Crystal, Symmetry, Case, Method, Result
monoclinic ScBi3Ru2O9, #12, -, r2SCAN, magnetic moment per atom 0.15 μB per atom
trigonal TaNbN2, #164, +1.5% biaxial strain in the (11-20) plane, PBEsol, average DOS within approximately ±0.2 eV of the Fermi level 0.244 states/eV per atom; energy relative to the unstrained structure 9.262 meV atom⁻¹; mean in-plane normal stress in the tension-positive convention 9.895 GPa